Relaxed structures from a DFT study of Ti at the Σ5 (210)[001] symmetric tilt grain boundary in fcc Al

They can include metastable forms and reference structures, such as a clean host or a free molecule. Learned potentials proposed many of the starting structures, and made any amorphous part.

A periodic cell (Al159Ti), relaxed in r2SCAN with the first 25 atoms held:
160
Lattice="9.9866 4.4662 0 0 8.9323 0 0 0 29.5646" pbc="T T T"
Al 1.997 0.936 0
Al 0 5.402 0
Al 3.995 5.402 0
Al 7.989 5.402 0
Al 5.992 9.868 0
Al 1.997 3.582 1.27
Al 5.992 3.583 1.27
Al 0 8.049 1.27
Al 3.995 8.049 1.27
Al 7.989 8.049 1.27
Al 0 1.785 1.966
Al 1.997 6.252 1.966
Al 5.992 6.252 1.966
Al 3.995 10.718 1.966
Al 7.989 10.718 1.966
Al 0 1.785 27.598
Al 1.997 6.252 27.598
Al 5.992 6.252 27.598
Al 3.995 10.718 27.598
Al 7.989 10.718 27.598
Al 1.997 3.582 28.295
Al 5.992 3.583 28.295
Al 0 8.049 28.295
Al 3.995 8.049 28.295
Al 7.989 8.049 28.295
Al 0.002 4.48 2.906
Al 3.995 4.481 2.901
Al 7.99 4.478 2.904
Al 1.999 8.946 2.904
Al 5.994 8.948 2.901
Al 1.996 2.653 3.84
Al 0.001 7.119 3.843
Al 3.995 7.124 3.848
Al 7.99 7.123 3.841
Al 5.991 11.592 3.851
Al 0 0.876 4.693
Al 1.998 5.347 4.705
Al 5.986 5.351 4.703
Al 3.999 9.818 4.7
Al 7.987 9.814 4.707
Al 0 3.556 5.592
Al 3.996 3.559 5.607
Al 2.001 8.019 5.603
Al 5.993 8.026 5.603
Al 7.989 12.487 5.606
Al 2.003 1.751 6.485
Al 0.003 6.221 6.498
Al 3.993 6.221 6.516
Al 7.992 6.22 6.487
Al 5.998 10.683 6.517
Al 1.994 4.428 7.41
Al 5.998 4.432 7.399
Al 0.005 8.9 7.378
Al 3.999 8.899 7.399
Al 8.002 8.893 7.41
Al 0.001 2.639 8.264
Al 4.004 2.645 8.291
Al 1.989 7.107 8.306
Al 5.996 7.11 8.294
Al 8.005 11.573 8.303
Al 0.006 5.294 9.216
Al 3.999 5.304 9.208
Al 8.011 5.33 9.176
Al 1.993 9.794 9.175
Al 6 9.768 9.209
Al 1.985 3.526 10.12
Al 6.024 3.526 10.087
Al 0.008 8.001 10.076
Al 3.984 7.991 10.085
Al 8.022 7.996 10.118
Al 0.013 1.767 10.947
Al 6.011 6.23 10.942
Al 3.998 10.698 10.944
Al 1.982 6.189 10.966
Al 8.024 10.65 10.968
Ti 0.011 4.38 11.938
Al 4.049 4.399 11.892
Al 8.025 4.376 11.864
Al 1.981 8.839 11.864
Al 5.951 8.867 11.889
Al 2.004 2.634 12.802
Al 0.009 7.03 12.832
Al 3.988 7.082 12.826
Al 8.001 7.102 12.803
Al 6.009 11.548 12.827
Al 0.014 0.758 13.49
Al 2.039 5.279 13.527
Al 6.059 5.303 13.507
Al 3.946 9.767 13.51
Al 7.964 9.752 13.523
Al 4.009 3.508 14.754
Al 0.017 3.582 14.755
Al 2.011 7.977 14.792
Al 5.993 7.978 14.752
Al 7.993 12.448 14.787
Al 5.973 5.373 16.049
Al 9.985 5.413 16.018
Al 2.018 5.397 16.07
Al 4.005 9.839 16.052
Al 7.968 9.863 16.066
Al 2.005 2.717 16.726
Al 0.003 7.183 16.737
Al 7.987 7.184 16.726
Al 5.986 2.717 16.768
Al 4.006 7.183 16.772
Al 0.002 4.482 17.67
Al 3.992 4.47 17.691
Al 7.993 4.485 17.671
Al 1.992 8.949 17.676
Al 5.995 8.94 17.693
Al 0 1.833 18.609
Al 3.991 1.824 18.626
Al 1.993 6.295 18.63
Al 5.995 6.289 18.626
Al 7.996 10.764 18.626
Al 1.998 3.595 19.48
Al 6.001 3.594 19.486
Al 0.001 8.067 19.474
Al 3.989 8.06 19.487
Al 7.994 8.062 19.482
Al 1.996 0.914 20.374
Al 0.004 5.375 20.375
Al 3.997 5.376 20.376
Al 7.995 5.38 20.374
Al 5.996 9.844 20.377
Al 0.003 2.705 21.272
Al 3.996 2.705 21.273
Al 1.997 7.171 21.278
Al 5.994 7.171 21.274
Al 7.992 11.638 21.276
Al 0 0.02 22.17
Al 1.996 4.482 22.173
Al 5.993 4.488 22.173
Al 7.992 8.95 22.172
Al 3.993 8.953 22.173
Al 1.995 1.799 23.067
Al 0 6.267 23.068
Al 3.994 6.267 23.07
Al 7.989 6.267 23.069
Al 5.991 10.732 23.069
Al 3.991 3.592 23.965
Al 7.985 3.594 23.966
Al 1.994 8.059 23.966
Al 5.991 8.059 23.965
Al 9.983 8.059 23.964
Al 1.993 5.375 24.863
Al 5.99 5.373 24.863
Al 9.984 5.373 24.859
Al 3.992 9.84 24.861
Al 7.989 9.841 24.862
Al 1.997 2.673 25.72
Al 3.994 7.14 25.72
Al 7.989 7.14 25.72
Al 5.992 11.604 25.721
Al 9.985 11.607 25.72
Al 3.994 4.488 26.659
Al 7.989 4.488 26.66
Al 1.997 8.955 26.658
Al 5.99 8.953 26.656
Al 9.985 8.954 26.659

A periodic cell (Al159Ti), relaxed in r2SCAN with the first 25 atoms held:
160
Lattice="9.9866 4.4662 0 0 8.9323 0 0 0 29.5646" pbc="T T T"
Al 1.997 0.936 0
Al 0 5.402 0
Al 3.995 5.402 0
Al 7.989 5.402 0
Al 5.992 9.868 0
Al 1.997 3.582 1.27
Al 5.992 3.583 1.27
Al 0 8.049 1.27
Al 3.995 8.049 1.27
Al 7.989 8.049 1.27
Al 0 1.785 1.966
Al 1.997 6.252 1.966
Al 5.992 6.252 1.966
Al 3.995 10.718 1.966
Al 7.989 10.718 1.966
Al 0 1.785 27.598
Al 1.997 6.252 27.598
Al 5.992 6.252 27.598
Al 3.995 10.718 27.598
Al 7.989 10.718 27.598
Al 1.997 3.582 28.295
Al 5.992 3.583 28.295
Al 0 8.049 28.295
Al 3.995 8.049 28.295
Al 7.989 8.049 28.295
Al 0 4.481 2.901
Al 3.997 4.483 2.904
Al 7.989 4.485 2.897
Al 1.998 8.948 2.899
Al 5.993 8.949 2.909
Al 1.998 2.663 3.848
Al -0.001 7.123 3.836
Al 4.002 7.13 3.847
Al 7.989 7.13 3.849
Al 5.984 11.598 3.846
Al 1.997 5.353 4.701
Al 5.99 5.358 4.704
Al 9.983 5.354 4.688
Al 3.993 9.823 4.706
Al 7.985 9.82 4.703
Al -0.001 3.571 5.601
Al 3.991 3.568 5.614
Al 1.999 8.031 5.586
Al 5.995 8.031 5.616
Al 7.987 12.499 5.588
Al 1.991 1.766 6.503
Al 0.001 6.243 6.481
Al 3.995 6.236 6.503
Al 7.997 6.231 6.504
Al 5.996 10.701 6.503
Al 1.986 4.452 7.405
Al 5.993 4.451 7.4
Al 0.001 8.916 7.369
Al 4.001 8.917 7.395
Al 8.001 8.919 7.403
Al 0.002 2.656 8.312
Al 4 2.661 8.304
Al 1.988 7.145 8.281
Al 5.993 7.122 8.304
Al 8.007 11.613 8.281
Al 3.977 5.335 9.189
Al 8.009 5.34 9.197
Al 0.003 5.353 9.18
Al 1.986 9.803 9.2
Al 6.02 9.798 9.192
Al 1.986 3.525 10.093
Al 6.013 3.55 10.089
Al 0.01 8.036 10.086
Al 3.989 8.02 10.085
Al 8.012 7.987 10.102
Al 1.975 6.233 10.947
Al 5.962 6.237 10.942
Al 4.033 10.701 10.943
Ti 0.004 1.754 10.961
Al 8.023 10.7 10.95
Al 0.001 4.375 11.886
Al 3.991 4.402 11.883
Al 8.005 4.43 11.868
Al 1.99 8.9 11.854
Al 5.995 8.866 11.883
Al 1.987 2.636 12.791
Al 0.005 7.067 12.821
Al 3.964 7.109 12.825
Al 8.005 7.101 12.794
Al 6.022 11.573 12.827
Al 0.013 0.814 13.515
Al 1.998 5.283 13.53
Al 5.994 5.33 13.506
Al 7.994 9.75 13.526
Al 3.995 9.792 13.506
Al 3.991 3.515 14.784
Al 0.012 3.563 14.841
Al 1.993 7.987 14.771
Al 6.003 7.983 14.786
Al 8.013 12.447 14.775
Al 0 0.923 16.045
Al 2.008 5.369 16.067
Al 5.987 5.358 16.052
Al 3.998 9.826 16.053
Al 7.983 9.837 16.064
Al 2.013 2.695 16.769
Al 5.998 2.697 16.759
Al 0.006 7.168 16.764
Al 3.997 7.164 16.757
Al 7.982 7.162 16.771
Al 0.004 4.463 17.689
Al 4.003 4.46 17.7
Al 7.994 4.468 17.687
Al 1.999 8.934 17.686
Al 5.989 8.929 17.697
Al 0.003 1.816 18.631
Al 4 1.811 18.632
Al 2 6.28 18.632
Al 5.991 6.276 18.632
Al 7.993 10.745 18.629
Al 1.998 3.581 19.489
Al 5.998 3.579 19.491
Al 3.997 8.045 19.49
Al 7.997 8.046 19.49
Al 0.004 8.051 19.487
Al 2.001 0.895 20.383
Al 0.004 5.365 20.385
Al 3.996 5.362 20.385
Al 7.994 5.362 20.383
Al 6 9.828 20.385
Al 0.002 2.689 21.28
Al 3.997 2.689 21.281
Al 1.996 7.16 21.281
Al 5.994 7.154 21.28
Al 7.992 11.626 21.281
Al 0.001 0.011 22.18
Al 1.996 4.473 22.178
Al 5.995 4.473 22.176
Al 3.994 8.939 22.177
Al 7.991 8.939 22.18
Al 1.997 1.788 23.075
Al 0.001 6.258 23.072
Al 3.995 6.256 23.075
Al 7.989 6.256 23.073
Al 5.991 10.722 23.075
Al 3.994 3.585 23.971
Al 7.987 3.584 23.97
Al 1.995 8.05 23.969
Al 5.989 8.051 23.971
Al 9.985 8.053 23.971
Al 1.994 5.368 24.864
Al 5.992 5.368 24.864
Al 9.985 5.367 24.864
Al 3.991 9.834 24.866
Al 7.989 9.834 24.866
Al 1.997 2.67 25.723
Al 0 7.134 25.722
Al 3.996 7.136 25.723
Al 7.99 7.134 25.723
Al 5.993 11.602 25.724
Al -0.001 4.486 26.66
Al 3.992 4.486 26.66
Al 7.989 4.485 26.659
Al 1.997 8.953 26.658
Al 5.993 8.953 26.662

A periodic cell (Al159Ti), relaxed in r2SCAN with the first 25 atoms held:
160
Lattice="9.9866 4.4662 0 0 8.9323 0 0 0 29.5646" pbc="T T T"
Al 1.997 0.936 0
Al 0 5.402 0
Al 3.995 5.402 0
Al 7.989 5.402 0
Al 5.992 9.868 0
Al 1.997 3.582 1.27
Al 5.992 3.583 1.27
Al 0 8.049 1.27
Al 3.995 8.049 1.27
Al 7.989 8.049 1.27
Al 0 1.785 1.966
Al 1.997 6.252 1.966
Al 5.992 6.252 1.966
Al 3.995 10.718 1.966
Al 7.989 10.718 1.966
Al 0 1.785 27.598
Al 1.997 6.252 27.598
Al 5.992 6.252 27.598
Al 3.995 10.718 27.598
Al 7.989 10.718 27.598
Al 1.997 3.582 28.295
Al 5.992 3.583 28.295
Al 0 8.049 28.295
Al 3.995 8.049 28.295
Al 7.989 8.049 28.295
Al 0.001 4.488 2.908
Al 3.994 4.486 2.907
Al 7.99 4.487 2.906
Al 1.999 8.955 2.908
Al 5.995 8.954 2.907
Al 1.994 2.672 3.849
Al 3.994 7.133 3.849
Al 7.989 7.135 3.849
Al 9.984 11.601 3.848
Al 5.992 11.598 3.851
Al 1.995 5.363 4.706
Al 5.988 5.363 4.706
Al 9.984 5.363 4.706
Al 3.992 9.829 4.707
Al 7.986 9.829 4.709
Al 0 3.577 5.609
Al 3.993 3.576 5.603
Al 7.987 3.574 5.608
Al 1.996 8.04 5.608
Al 5.991 8.043 5.604
Al 1.997 1.775 6.502
Al 0.001 6.24 6.504
Al 3.999 6.243 6.506
Al 7.988 6.242 6.503
Al 5.989 10.709 6.508
Al 2.002 4.455 7.402
Al 5.989 4.457 7.404
Al 0.001 8.915 7.396
Al 4.003 8.925 7.405
Al 7.985 8.92 7.402
Al 0.001 2.665 8.286
Al 3.999 2.667 8.303
Al 2.003 7.132 8.297
Al 5.993 7.136 8.301
Al 7.988 11.597 8.297
Al 0.002 5.333 9.192
Al 3.989 5.331 9.213
Al 7.988 5.332 9.184
Al 2.006 9.797 9.185
Al 6.004 9.796 9.21
Al 1.995 3.544 10.111
Al 6 3.548 10.103
Al 0.006 8.012 10.081
Al 3.999 8.013 10.102
Al 8.004 8.008 10.105
Al 0.006 1.765 10.914
Al 1.98 6.244 10.966
Al 5.99 6.245 10.951
Al 4.007 10.708 10.955
Al 8.014 10.709 10.963
Al 0.004 4.392 11.926
Al 3.987 4.413 11.919
Al 8.004 4.448 11.882
Al 1.992 8.912 11.887
Al 6.006 8.883 11.912
Al 3.98 7.115 12.833
Al 0.002 7.176 12.85
Al 6.017 11.579 12.832
Al 1.997 2.658 12.863
Al 7.999 7.125 12.851
Al 0.006 0.933 13.514
Al 1.959 5.333 13.525
Al 5.998 5.321 13.516
Al 4.009 9.786 13.515
Al 8.038 9.796 13.522
Al 4.016 3.503 14.788
Al 2.009 7.98 14.788
Al 5.997 7.978 14.784
Ti 9.983 7.998 14.788
Al 7.989 12.449 14.788
Al 1.95 5.343 16.054
Al 5.985 5.331 16.057
Al 9.984 5.405 16.061
Al 3.995 9.796 16.056
Al 8.027 9.815 16.053
Al 1.994 2.669 16.708
Al 3.977 7.128 16.748
Al 7.995 7.137 16.72
Al 0.002 7.184 16.738
Al 6.013 11.592 16.747
Al 9.985 8.877 17.647
Al 3.983 4.429 17.661
Al 7.998 4.459 17.693
Al 1.991 8.926 17.691
Al 6.001 8.898 17.659
Al 4.002 1.792 18.617
Al 1.974 6.254 18.61
Al 5.979 6.257 18.618
Al 8.011 10.719 18.611
Al 0.003 1.779 18.657
Al 1.987 3.558 19.464
Al 5.996 3.557 19.473
Al 0.001 8.022 19.496
Al 3.991 8.022 19.471
Al 7.997 8.02 19.465
Al 0.003 5.343 20.379
Al 3.987 5.34 20.358
Al 7.986 5.338 20.388
Al 2.003 9.807 20.387
Al 6 9.807 20.361
Al 0 2.67 21.286
Al 3.996 2.677 21.267
Al 2.001 7.136 21.271
Al 5.989 7.141 21.267
Al 7.986 11.604 21.274
Al 2 4.459 22.168
Al 5.985 4.461 22.166
Al 3.998 8.925 22.167
Al 7.987 8.923 22.167
Al 9.983 13.386 22.176
Al 1.996 1.778 23.069
Al 3.995 6.242 23.062
Al 7.987 6.245 23.07
Al 5.985 10.709 23.061
Al 9.984 10.706 23.063
Al 3.989 3.574 23.966
Al 7.986 3.574 23.964
Al 1.993 8.04 23.962
Al 5.99 8.041 23.967
Al 9.982 8.041 23.962
Al 1.992 5.361 24.857
Al 5.99 5.362 24.861
Al 9.985 5.362 24.861
Al 3.99 9.826 24.862
Al 7.987 9.826 24.856
Al 1.996 2.664 25.719
Al 0 7.132 25.72
Al 3.994 7.13 25.717
Al 7.99 7.132 25.719
Al 5.991 11.595 25.718
Al 3.992 4.482 26.655
Al 7.987 4.485 26.662
Al 5.992 8.946 26.654
Al 9.984 8.949 26.657
Al 1.997 8.951 26.658

A periodic cell (Al159Ti), relaxed in r2SCAN with the first 25 atoms held:
160
Lattice="9.9866 4.4662 0 0 8.9323 0 0 0 29.5646" pbc="T T T"
Al 1.997 0.936 0
Al 0 5.402 0
Al 3.995 5.402 0
Al 7.989 5.402 0
Al 5.992 9.868 0
Al 1.997 3.582 1.27
Al 5.992 3.583 1.27
Al 0 8.049 1.27
Al 3.995 8.049 1.27
Al 7.989 8.049 1.27
Al 0 1.785 1.966
Al 1.997 6.252 1.966
Al 5.992 6.252 1.966
Al 3.995 10.718 1.966
Al 7.989 10.718 1.966
Al 0 1.785 27.598
Al 1.997 6.252 27.598
Al 5.992 6.252 27.598
Al 3.995 10.718 27.598
Al 7.989 10.718 27.598
Al 1.997 3.582 28.295
Al 5.992 3.583 28.295
Al 0 8.049 28.295
Al 3.995 8.049 28.295
Al 7.989 8.049 28.295
Al 0 4.483 2.906
Al 3.997 4.482 2.904
Al 7.994 4.487 2.904
Al 1.996 8.951 2.903
Al 5.991 8.953 2.903
Al 1.996 2.665 3.848
Al 3.995 7.13 3.844
Al 7.992 7.135 3.843
Al 5.99 11.598 3.843
Al 9.983 11.596 3.844
Al 1.996 5.357 4.697
Al 5.992 5.362 4.705
Al 9.984 5.359 4.698
Al 3.994 9.823 4.696
Al 7.987 9.827 4.707
Al 3.998 3.571 5.606
Al 7.987 3.574 5.604
Al 1.999 8.033 5.594
Al 5.998 8.04 5.6
Al 9.985 8.037 5.607
Al 1.999 1.768 6.489
Al 0.001 6.237 6.503
Al 3.999 6.238 6.5
Al 7.994 6.241 6.503
Al 5.996 10.705 6.505
Al 5.991 4.449 7.416
Al 2.001 4.454 7.396
Al 0.001 8.916 7.384
Al 4.002 8.912 7.381
Al 8.001 8.914 7.416
Al 0.014 2.659 8.301
Al 3.994 2.659 8.301
Al 2.003 7.136 8.276
Al 5.999 7.132 8.296
Al 7.996 11.598 8.298
Al 0.018 5.334 9.203
Al 3.989 5.334 9.204
Al 7.995 5.335 9.194
Al 2.003 9.8 9.161
Al 6.003 9.802 9.192
Al 2.005 3.547 10.111
Al 6 3.543 10.108
Al 0.023 8.032 10.077
Al 3.993 8.029 10.075
Al 8.004 8.01 10.108
Al 5.985 6.248 10.943
Al 2.006 6.272 10.946
Al 8.02 10.713 10.944
Al 0.033 1.783 10.961
Al 3.984 10.711 10.962
Al 0.035 4.386 11.913
Al 3.98 4.393 11.905
Al 8.005 4.43 11.885
Al 2.009 8.925 11.89
Al 5.997 8.899 11.889
Ti 2.01 2.628 12.803
Al 0.035 7.105 12.809
Al 3.977 7.106 12.814
Al 7.96 7.119 12.827
Al 6.036 11.581 12.835
Al 2.008 5.287 13.515
Al 5.983 5.311 13.512
Al 9.985 5.306 13.512
Al 4.015 9.773 13.513
Al 8.017 9.777 13.513
Al 0.006 3.496 14.746
Al 4.01 3.489 14.748
Al 2.01 7.947 14.784
Al 5.968 7.995 14.791
Al 8.019 12.457 14.793
Al 5.982 5.342 16.052
Al 9.976 5.33 16.06
Al 1.993 5.379 16.073
Al 3.999 9.792 16.057
Al 7.991 9.806 16.053
Al 2.002 2.68 16.691
Al 7.999 7.132 16.734
Al 5.98 11.6 16.733
Al 4.004 7.136 16.772
Al 9.98 11.604 16.774
Al 0.009 4.432 17.672
Al 3.983 4.431 17.673
Al 7.981 4.439 17.691
Al 1.997 8.913 17.683
Al 5.997 8.905 17.694
Al 0.003 1.792 18.623
Al 3.991 1.792 18.621
Al 1.995 6.259 18.639
Al 5.991 6.255 18.631
Al 7.992 10.722 18.629
Al 2.001 3.557 19.475
Al 5.989 3.559 19.479
Al 0.003 8.028 19.488
Al 3.993 8.027 19.487
Al 7.995 8.024 19.48
Al 0.002 5.344 20.381
Al 3.998 5.343 20.38
Al 7.996 5.344 20.382
Al 2 9.81 20.377
Al 5.987 9.81 20.383
Al 0.003 2.673 21.276
Al 3.994 2.672 21.275
Al 1.998 7.141 21.283
Al 5.991 7.141 21.279
Al 7.991 11.607 21.276
Al 1.997 4.457 22.174
Al 5.99 4.457 22.174
Al -0.001 8.924 22.177
Al 3.994 8.924 22.176
Al 7.987 8.923 22.172
Al 1.996 1.776 23.07
Al 3.993 6.242 23.071
Al 7.99 6.244 23.071
Al 5.989 10.71 23.071
Al 9.984 10.707 23.069
Al 3.992 3.575 23.968
Al 7.986 3.573 23.966
Al 1.995 8.038 23.968
Al 5.988 8.041 23.968
Al 9.982 8.039 23.967
Al 1.996 5.357 24.863
Al 5.988 5.359 24.863
Al 9.984 5.361 24.862
Al 3.991 9.826 24.862
Al 7.987 9.826 24.864
Al 1.997 2.663 25.721
Al 0.001 7.13 25.72
Al 3.991 7.13 25.72
Al 7.992 7.13 25.721
Al 5.992 11.596 25.723
Al 3.992 4.482 26.661
Al 7.989 4.483 26.659
Al 1.995 8.949 26.661
Al 5.989 8.948 26.658
Al 9.985 8.947 26.658

A periodic cell (Al160Ti), relaxed in r2SCAN with the first 25 atoms held:
161
Lattice="9.9866 4.4662 0 0 8.9323 0 0 0 29.5646" pbc="T T T"
Al 1.997 0.936 0
Al 0 5.402 0
Al 3.995 5.402 0
Al 7.989 5.402 0
Al 5.992 9.868 0
Al 1.997 3.582 1.27
Al 5.992 3.583 1.27
Al 0 8.049 1.27
Al 3.995 8.049 1.27
Al 7.989 8.049 1.27
Al 0 1.785 1.966
Al 1.997 6.252 1.966
Al 5.992 6.252 1.966
Al 3.995 10.718 1.966
Al 7.989 10.718 1.966
Al 0 1.785 27.598
Al 1.997 6.252 27.598
Al 5.992 6.252 27.598
Al 3.995 10.718 27.598
Al 7.989 10.718 27.598
Al 1.997 3.582 28.295
Al 5.992 3.583 28.295
Al 0 8.049 28.295
Al 3.995 8.049 28.295
Al 7.989 8.049 28.295
Al -0.001 4.483 2.891
Al 3.996 4.483 2.889
Al 7.993 4.487 2.893
Al 1.997 8.952 2.89
Al 5.992 8.954 2.892
Al 1.995 2.663 3.835
Al 3.995 7.131 3.828
Al 7.991 7.137 3.831
Al 5.992 11.597 3.83
Al 9.983 11.597 3.829
Al 1.995 5.361 4.672
Al 5.99 5.363 4.686
Al 9.984 5.359 4.681
Al 3.994 9.824 4.68
Al 7.988 9.829 4.687
Al 0 3.574 5.578
Al 3.995 3.573 5.576
Al 7.987 3.575 5.583
Al 1.998 8.038 5.574
Al 5.997 8.042 5.579
Al 1.998 1.768 6.465
Al 0.002 6.242 6.473
Al 3.996 6.242 6.471
Al 7.991 6.242 6.475
Al 5.997 10.706 6.477
Al 1.999 4.463 7.351
Al 5.989 4.455 7.377
Al 0.004 8.921 7.358
Al 3.998 8.916 7.358
Al 8 8.92 7.376
Al 0.006 2.664 8.242
Al 3.998 2.664 8.244
Al 2 7.144 8.247
Al 5.995 7.139 8.263
Al 7.997 11.604 8.264
Al 7.985 5.342 9.15
Al 6.009 9.808 9.147
Al 0.01 5.354 9.154
Al 3.993 5.352 9.156
Al 2.002 9.81 9.151
Al 2.003 3.577 10.001
Al 0.025 8.034 10.046
Al 3.989 8.033 10.048
Al 6.007 3.551 10.051
Al 7.995 8.019 10.05
Al 2.006 6.272 10.924
Al 5.977 6.252 10.913
Al 9.981 6.256 10.884
Al 4.02 10.713 10.889
Al 8.022 10.716 10.915
Al 0.007 4.41 11.846
Al 4.004 4.412 11.841
Al 7.978 4.434 11.823
Al 6.021 8.902 11.826
Al 2.008 8.925 11.904
Ti 2.006 2.661 12.558
Al 0.037 7.115 12.789
Al 3.971 7.115 12.797
Al 7.945 7.134 12.785
Al 6.052 11.596 12.793
Al 2.008 5.234 13.49
Al 5.975 5.313 13.507
Al 9.884 5.337 13.453
Al 4.116 9.807 13.456
Al 8.023 9.777 13.508
Al 0.047 3.487 14.701
Al 3.973 3.479 14.706
Al 2.006 1.449 14.835
Al 2.004 7.683 14.805
Al 5.994 7.94 14.781
Al 7.999 12.405 14.788
Al 1.999 5.269 16.094
Al 6.007 5.319 16.065
Al 9.812 5.252 16.097
Al 4.182 9.724 16.099
Al 7.971 9.783 16.068
Al 4.01 7.091 16.807
Al 7.993 7.134 16.782
Al 5.999 11.603 16.784
Al 9.982 11.553 16.806
Al 2.006 2.703 17.042
Al 4.021 4.424 17.733
Al 2.002 8.89 17.67
Al 9.969 8.889 17.734
Al 7.947 4.407 17.785
Al 6.042 8.871 17.787
Al 2 6.227 18.664
Al 6.002 6.235 18.669
Al 9.972 6.22 18.678
Al 4.019 10.685 18.681
Al 7.99 10.703 18.67
Al 5.984 3.533 19.546
Al 0.016 8.001 19.519
Al 3.989 8.001 19.518
Al 8.007 7.997 19.545
Al 2.003 3.564 19.602
Al 0.005 5.331 20.423
Al 4.003 5.331 20.424
Al 7.993 5.322 20.438
Al 2.006 9.783 20.412
Al 5.998 9.789 20.439
Al 0.004 2.652 21.322
Al 4 2.652 21.32
Al 2.001 7.124 21.318
Al 5.995 7.123 21.314
Al 7.995 11.588 21.311
Al 5.989 4.443 22.21
Al 2.001 4.452 22.23
Al 0.003 8.909 22.206
Al 3.996 8.908 22.205
Al 7.996 8.907 22.206
Al 1.999 1.764 23.095
Al -0.001 6.232 23.099
Al 3.995 6.233 23.1
Al 7.991 6.231 23.104
Al 5.996 10.696 23.105
Al 3.995 3.564 23.995
Al 1.998 8.031 23.991
Al 5.992 8.033 23.993
Al 9.984 8.029 23.993
Al 7.988 12.498 23.991
Al 0.001 0.888 24.879
Al 1.998 5.355 24.889
Al 5.991 5.353 24.886
Al 3.994 9.819 24.879
Al 7.988 9.819 24.887
Al 1.999 2.658 25.735
Al 0.003 7.127 25.734
Al 3.993 7.125 25.733
Al 7.993 7.124 25.736
Al 5.994 11.589 25.741
Al 3.993 4.483 26.673
Al 7.991 4.482 26.672
Al 1.996 8.947 26.671
Al 5.989 8.946 26.673
Al 9.986 8.946 26.671

A periodic cell (Al159Ti), relaxed in r2SCAN with the first 25 atoms held:
160
Lattice="9.9866 4.4662 0 0 8.9323 0 0 0 29.5646" pbc="T T T"
Al 1.997 0.936 0
Al 0 5.402 0
Al 3.995 5.402 0
Al 7.989 5.402 0
Al 5.992 9.868 0
Al 1.997 3.582 1.27
Al 5.992 3.583 1.27
Al 0 8.049 1.27
Al 3.995 8.049 1.27
Al 7.989 8.049 1.27
Al 0 1.785 1.966
Al 1.997 6.252 1.966
Al 5.992 6.252 1.966
Al 3.995 10.718 1.966
Al 7.989 10.718 1.966
Al 0 1.785 27.598
Al 1.997 6.252 27.598
Al 5.992 6.252 27.598
Al 3.995 10.718 27.598
Al 7.989 10.718 27.598
Al 1.997 3.582 28.295
Al 5.992 3.583 28.295
Al 0 8.049 28.295
Al 3.995 8.049 28.295
Al 7.989 8.049 28.295
Al 3.995 4.489 2.902
Al 7.992 4.492 2.901
Al 1.996 8.959 2.902
Al 5.993 8.954 2.902
Al 9.985 8.954 2.899
Al 1.996 2.67 3.843
Al 3.991 7.14 3.845
Al 7.986 7.136 3.844
Al 5.991 11.603 3.844
Al 9.983 11.603 3.839
Al 1.992 5.366 4.694
Al 5.99 5.371 4.7
Al 9.983 5.367 4.703
Al 3.99 9.833 4.699
Al 7.985 9.833 4.695
Al 3.993 3.584 5.601
Al 7.987 3.58 5.595
Al 1.996 8.047 5.593
Al 5.988 8.048 5.603
Al 9.985 8.047 5.593
Al 1.996 1.786 6.497
Al 0 6.248 6.485
Al 3.998 6.25 6.499
Al 7.989 6.25 6.498
Al 5.989 10.716 6.499
Al 1.996 4.463 7.388
Al 5.993 4.467 7.4
Al 3.996 8.929 7.402
Al 7.989 8.926 7.391
Al 9.985 13.393 7.377
Al 0.003 2.681 8.289
Al 3.994 2.68 8.303
Al 2.002 7.143 8.269
Al 5.993 7.146 8.3
Al 7.987 11.61 8.271
Al 7.994 5.346 9.175
Al 0.003 5.358 9.161
Al 3.998 5.351 9.195
Al 1.997 9.816 9.18
Al 5.995 9.817 9.198
Al 1.994 3.576 10.087
Al 5.995 3.575 10.098
Al 0.002 8.038 10.052
Al 3.999 8.043 10.101
Al 7.998 8.04 10.086
Al 1.995 6.28 10.922
Al 8.002 10.745 10.922
Al 0.001 1.791 10.956
Al 4.008 1.802 10.958
Al 5.987 6.271 10.955
Al 3.979 4.446 11.905
Al 0.003 4.466 11.87
Al 7.997 4.462 11.876
Al 1.997 8.925 11.885
Al 6.015 8.911 11.906
Al 1.982 2.68 12.824
Al 8.013 7.147 12.823
Al 0.005 7.193 12.768
Al 3.991 7.152 12.839
Al 6.009 11.617 12.834
Ti 0 0.895 13.517
Al 1.975 5.367 13.502
Al 6.004 5.357 13.523
Al 4.004 9.819 13.527
Al 8.025 9.832 13.502
Al 0.005 3.457 14.766
Al 4.005 3.533 14.794
Al 5.993 7.994 14.794
Al 1.931 8.054 14.758
Al 8.069 12.507 14.763
Al 1.962 5.317 16.044
Al 8.025 9.787 16.047
Al 0.01 0.83 16.094
Al 5.98 5.333 16.064
Al 4.002 9.797 16.068
Al 3.971 7.125 16.732
Al 6.017 11.592 16.737
Al 2.02 2.645 16.777
Al 0.007 7.101 16.832
Al 7.975 7.109 16.768
Al 0.002 4.382 17.687
Al 3.995 4.424 17.681
Al 7.985 4.411 17.713
Al 2.008 8.877 17.723
Al 5.994 8.889 17.68
Al 0.003 1.755 18.631
Al 2.004 6.221 18.64
Al 5.981 6.241 18.64
Al 4.01 10.71 18.639
Al 7.99 10.685 18.641
Al 2 3.537 19.493
Al 5.993 3.544 19.488
Al 0.005 7.992 19.523
Al 4.002 8.007 19.486
Al 7.995 8 19.49
Al 0.003 5.32 20.395
Al 3.998 5.324 20.384
Al 7.996 5.323 20.388
Al 2.001 9.791 20.39
Al 5.995 9.79 20.384
Al 0.002 2.655 21.288
Al 3.991 2.659 21.285
Al 2.002 7.121 21.289
Al 5.999 7.126 21.283
Al 7.989 11.591 21.29
Al 1.998 4.444 22.182
Al 5.993 4.445 22.177
Al 0.003 8.916 22.188
Al 3.994 8.908 22.178
Al 7.992 8.911 22.184
Al 1.999 1.766 23.079
Al 0 6.233 23.079
Al 3.996 6.232 23.075
Al 7.989 6.234 23.078
Al 5.989 10.7 23.076
Al 3.996 3.565 23.973
Al 1.997 8.033 23.97
Al 5.987 8.032 23.974
Al 9.986 8.031 23.97
Al 7.986 12.5 23.973
Al -0.001 0.889 24.87
Al 1.994 5.355 24.864
Al 5.992 5.353 24.867
Al 3.992 9.819 24.87
Al 7.988 9.821 24.866
Al 1.995 2.66 25.722
Al -0.001 7.127 25.724
Al 3.993 7.124 25.725
Al 7.991 7.124 25.722
Al 5.995 11.592 25.724
Al 0 4.481 26.66
Al 3.994 4.48 26.662
Al 7.988 4.481 26.662
Al 1.997 8.943 26.658
Al 5.992 8.946 26.662
